Calculations on Nb3Co in P4/mmm with MACE-MPA-0 (machine-learned potential) yield a volume of 16.4 Å³/atom. With optB88-vdW, we obtain for Cs3RhF6 in C2/m an energy of formation of -2.69 eV/atom.